DFT results

layered hexagonal AlN co-doped with 25 cat% Ca and 25 cat% Si, held flat, stress-free, one quasi-random Al24Ca12Si12N48 cell / r²SCAN+rVV10 / effective CN of Al 4.0 / average bond length l_av of Al 1.928 Å / effective CN of Ca 4.6 / average bond length l_av of Ca 2.290 Å / effective CN of Si 3.7 / average bond length l_av of Si 1.778 Å